At the PET-OMAD-S (machine-learned potential) level, W2CSi [P-6m2] shows a ΔEf of -0.12 eV atom⁻¹.
According to PBE, As2 Os1 [Pnnm, no. 58] (constrained to the FeAs2 lattice) has a calculated lowest direct bandgap of 1.049 eV.
According to RPBE, CdInGaTe4 [I-4] has an effective mass of electrons of 0.11 mₑ.
According to PET-OMAD-S (machine-learned potential), scheelite-type BaWO4 [I41/a, no. 88] has a C44 of 26.06 GPa, a highest Gamma-point phonon wavenumber of the calculated cell of 909.7 1/cm, a Poisson's ratio (Voigt–Reuss–Hill average) of 0.321, a longitudinal sound velocity vl (polycrystalline) of 3.793 km s⁻¹, a transverse sound velocity vt of the polycrystalline aggregate of 1.947 km s⁻¹ and a θD^el of 254.8 K.